[PBEsol] Co (Fm-3m), in shear on (111) along [-1-12], other stresses relaxed (remark: past the first instability in PBEsol): cell magnetic moment M_tot (1 atoms, 17.5% shear strain) = 1.63 Bohr magnetons, cell magnetic moment M_tot (1 atoms, 21% shear strain) = 1.65 Bohr magnetons, cell magnetic moment M_tot (1 atoms, 24.5% shear strain) = 1.68 Bohr magnetons, cell magnetic moment M_tot (1 atoms, 28% shear strain) = 1.71 Bohr magnetons, cell magnetic moment M_tot (1 atoms, 31.5% shear strain) = 1.72 Bohr magnetons